A surface W atom (bonded to 10 W, and to 2 Cl of the adsorbate; 0.1 Å above the adsorbate-free surface's top heavy atom) beside reacted SnCl4 (split into Sn (on W) and 4 × Cl (on W)) on uncovered (110) face of tungsten (surface coverage 0.88 nm⁻²) was studied in r²SCAN ΔSCF on r²SCAN+rVV10 geometries (remark: its lab check passed, but had no case like this; other products may be lower), where its core-level W 4f7/2 binding energy (from the Fermi level, calibrated to one measured line) equals 31.46 eV, its core-level W 4f7/2 binding-energy shift (relative to the substrate's own line) equals 0.07 eV, its initial-state part of the W 4f7/2 shift (relative to the substrate's own line) equals 0.26 eV and its final-state (screening) part of the W 4f7/2 shift (relative to the substrate's own line) equals -0.19 eV.